| compound | space group | system | method | remark | lowest zone-center optical phonon frequency (negative if imaginary) [cm^-1] |
|---|---|---|---|---|---|
| C₁₀H₂₀N₆NiO₈S₂ | P1̄ | 2 GPa | r2SCAN+D3(BJ) | - | 73.71 |
| SnGaPt₂ | Fdd2 | - | DFT (PBEsol) | - | 43.08 |
| NiLiBaF₆ | C2 | - | MACE-MPA-0 (machine-learned potential) | doubtful | 54.47 |
| ZrCa₂O₂Se₂ | I4/mmm | - | SevenNet-0 (machine-learned potential) | - | -66.55 |
| PdTe | Fm3̄m | biaxial ε∥ = +0.5%, (001) plane | DFT (r2SCAN) | - | 132.4 |
| ScAuPb5 | P4/mmm | - | PET-OMAD-S (machine-learned potential) | - | 26.57 |
| NiRuWSi₃ | R3m | - | PET-OMat-S (machine-learned potential) | - | 96.50 |
| Al₃Co₄Ni₂ | P3̄m1 | - | EAM (force field) | - | 96.49 |
| GaFePdHf | F4̄3m | - | hybrid DFT (HSE06) | not the ground state | 148.0 |
| NiCaCl₆ | R3̄ | - | DFT (PBEsol) | - | 90.26 |
| Zn₂Pt₃Mg₃ | Immm | - | SevenNet-0 (machine-learned potential) | - | 61.23 |
| SrCd2Pt | Cmcm | - | DFT (PBEsol) | - | 54.40 |